In2GeTe3 (space group No. 71) was studied in DFT-r2SCAN, where its net magnetic moment μ equals 0.00 Bohr magnetons per atom.
LaCuSnTe (space group No. 129) was studied in DFT-PBEsol, where its density ρ equals 7.71 g/cm3, its energy above the convex hull of competing phases equals 210 meV per atom and its N(EF) equals 0.20 per eV per atom.